First-principles data

CoFe₂As₃ (No. 6) / PBE / maximum spin magnetic moment on a single atom 0.990 Bohr magnetons